Cu Σ3(112) grain boundary with S substituted at the loose site (2× supercell) | PET-MAD (a learned potential) | GB segregation energy E_seg per defect -0.264 eV | excess free volume 0.685 Å
O2 on Zn(0001) at +8% strain, bare | PET-MAD (a learned potential) | E_a for O2 dissociation 0.00 eV | energy of dissociative adsorption of O2 -6.99 eV
Σ27(115) grain boundary in Cu with a vacancy at the tight site in a 3-fold supercell | PET-MAD (a learned potential, grain ang: 18, relaxed ang: 13) | GB segregation energy E_seg per defect -0.432 eV | grain boundary excess energy 1.02 J m⁻² | excess free volume 0.248 Å
Si²⁺–O–Si³⁺ diffusion path of B across interfacial bridge #30 (171° angle at O) in Si(001)/SiO2 with interface roughness and +6.0% applied strain | r2SCAN (CP2K, on a learned potential's structure) | energy difference for the hop (final minus initial) 0.351 eV | E_m 0.932 eV
Pd hopping along O-Si⁴⁺-O in amorphous SiO2, model C (around 60: Si-O-Si 131° and 129°) | PET-MAD (a learned potential) | energy of formation relative to the atom in the silicon crystal 1.90 eV | E_m 2.56 eV
oxygen on Pt(111) at -1% strain | PET-MAD (a learned potential) | O adatom adsorption energy (1/4 ML) -2.03 eV | differential O chemisorption energy (1/4 → 1/2 ML) -1.28 eV | differential O chemisorption energy (1/2 → 1 ML) -0.0467 eV | ν(O–surface) at 1/4 ML coverage 463 cm-1
O2 on O(3/4 ML)/Al(1 ML)/Os(0001) | PET-MAD (a learned potential) | E_a for O2 dissociation 0.00 eV | energy of dissociative adsorption of O2 -12.4 eV
a Σ27(115) grain boundary in Ir | r²SCAN | grain boundary excess energy 1.67 J m⁻² | excess free volume 0.336 Å | area-specific resistance 0.5952 fΩ m²
chemisorbed O on 1 ML W/Ru(0001) strained by +1% | PET-MAD (a learned potential) | O adatom adsorption energy (1/4 ML) -5.20 eV | differential O chemisorption energy (1/4 → 1/2 ML) -5.20 eV | differential O chemisorption energy (1/2 → 1 ML) -4.80 eV | ν(O–surface) at 1/4 ML coverage 544 cm-1
O-covered Os(0001) under a strain of +2% | PET-MAD (a learned potential) | O adatom adsorption energy (1/4 ML) -3.68 eV | differential O chemisorption energy (1/4 → 1/2 ML) -3.22 eV | differential O chemisorption energy (1/2 → 1 ML) -2.62 eV | ν(O–surface) at 1/4 ML coverage 502 cm-1
Ga for Si in plane 2 (site 1, with 2 Ge and 2 Si as neighbours) at a contact of amorphous Ti0.33(Si,Ge)0.67 on Si0.5Ge0.5, sample 2 | r²SCAN | volume increase due to the dopant 0.338 Å^3 | energy left over after taking out the dopant atom 0.0013 eV | magnitude of the residual volume change ΔV_res after dopant removal 0.15 Å^3
Li hopping along Si⁰-Si²⁺-O at a Si(001)/SiO2 interface, model B (entry 30: Si-Si 2.37 Å, Si-O-Si 143°) at +1.0% strain with charge +1 | PET-MAD (a learned potential) | energy difference for the hop (final minus initial) -1.31 eV | E_m 0.0160 eV
Se migration along the Si⁰-Si²⁺-O path at the Si(001)/SiO2 interface under -1.5% strain (model B, entry 21, Si-Si bond length 2.35 Å, Si-O-Si bond angle 142°) | PET-MAD (a learned potential) | energy difference for the hop (final minus initial) 2.47 eV | E_m 3.51 eV
substitutional S on Ge site 3 (1 Ti and 3 Ge neighbors) in layer 1 of the a-Ti0.50Ge0.50/Ge interface (sample 3) | PET-MAD (a learned potential, unrelaxed) | segregation energy E_seg from the bulk -1.55 eV
a Σ3(111) grain boundary in W with S for its tight atom | PET-MAD (a learned potential) | GB segregation energy E_seg per defect -3.09 eV | excess free volume 0.907 Å
a (10-13) grain boundary in Ru, second form, with O in hole 1 | PET-MAD (a learned potential) | GB segregation energy E_seg per defect -0.527 eV | grain boundary excess energy 0.538 J m⁻² | excess free volume 0.346 Å
Σ = 11 (113) CSL boundary in copper modeled in a 2-fold cell with one O atom in void 1 and another in void 2 | PET-MAD (a learned potential) | GB segregation energy E_seg per defect -0.653 eV | grain boundary excess energy -0.641 J m⁻² | excess free volume 0.888 Å
a Σ11(332) grain boundary in Ir with Si in hole 1 | PET-MAD (a learned potential) | GB segregation energy E_seg per defect -0.929 eV | excess free volume 0.497 Å
Σ3(112) molybdenum grain boundary modeled in a 3-fold supercell with an interstitial carbon impurity at site 2 | r²SCAN | GB segregation energy E_seg per defect -1.58 eV | grain boundary excess energy -0.0128 J m⁻² | excess free volume 0.233 Å
Σ13(134) grain boundary in molybdenum with carbon occupying interstitial position 1 and oxygen occupying interstitial position 3 | PET-MAD (a learned potential) | GB segregation energy E_seg per defect -1.77 eV | grain boundary excess energy -0.491 J m⁻² | excess free volume 0.484 Å
Ru (10-14) grain boundary with substitutional S at both the loose and tight sites | r²SCAN | GB segregation energy E_seg per defect -2.24 eV | grain boundary excess energy -0.744 J m⁻² | excess free volume 1.16 Å | area-specific resistance 0.9945 fΩ m²
S for Si in the film (site 7, with 7 Ti and 2 Si as neighbours) at a contact of amorphous Ti0.62Si0.38 on Si, sample 1 | PET-MAD (a learned potential, unrelaxed) | segregation energy E_seg from the bulk -1.01 eV
P-doped a-Ti0.50(Si,Ge)0.50 contact on Si0.5Ge0.5 (sample 11, dopant on Si site 1 in the film, next to 2 Ge + 2 Si) | r2SCAN (our DFT code, on VASP's structure) | segregation energy E_seg from the bulk -1.04 eV | n-SBH change -0.114 eV
2-fold supercell of the Σ5(210) grain boundary in copper with silicon replacing the host atom at the small-volume site | PET-MAD (a learned potential) | GB segregation energy E_seg per defect -0.00126 eV | grain boundary excess energy 0.971 J m⁻² | excess free volume 0.737 Å
Ga impurity occupying Si site 1 in layer 2 of an amorphous Ti0.50Si0.50 contact to Si (1 Ti and 4 Si neighbors, wide sample 1) | r2SCAN (our DFT code, unrelaxed) | segregation energy E_seg from the bulk -1.07 eV | n-SBH change 0.0854 eV
chemisorbed O on 1 ML Ni/Cu(111) | BEEF-vdW (VASP) | O adatom adsorption energy (1/4 ML) -2.47 eV | adsorbate-induced work function change at 1/4 ML 0.53 eV
chemisorbed O on 1 ML Zn/Rh(111) | PET-MAD (a learned potential) | O adatom adsorption energy (1/4 ML) -3.19 eV | differential O chemisorption energy (1/4 → 1/2 ML) -2.57 eV | differential O chemisorption energy (1/2 → 1 ML) -0.231 eV | ν(O–surface) at 1/4 ML coverage 413 cm-1
Co Σ5(210) GB with two H interstitials (sites 2 and 3) and P substituting for Co at the loose site | PET-OMATPES (a learned potential) | GB segregation energy E_seg per defect -0.752 eV | grain boundary excess energy -1.12 J m⁻² | excess free volume 1.17 Å
O/W(110) after exposure to 2 L of O2 at 600 K | kinetic Monte Carlo on r2SCAN (our DFT code) | O coverage 0.073 ML
substitutional In on Si site 1 of plane 2, with 4 Si nearest neighbors, in sample 4 of an amorphous Ti0.50Si0.50 contact to Si | PET-MAD (a learned potential, unrelaxed) | segregation energy E_seg from the bulk -0.227 eV
insertion of SiHCl into the H3Si–SiH3 bond | OrbMol (a learned potential, on PBE0 structures) | insertion barrier height 23.26 kJ/mol | E(products) − E(reactants) -176.49 kJ/mol | singlet-triplet energy gap ΔE_ST of the attacker 157.89 kJ/mol
O on Pb–Tl–Pb(111) | PET-MAD (a learned potential) | O adatom adsorption energy (1/4 ML) -2.37 eV | differential O chemisorption energy (1/4 → 1/2 ML) -2.61 eV | differential O chemisorption energy (1/2 → 1 ML) -3.03 eV | ν(O–surface) at 1/4 ML coverage 258 cm-1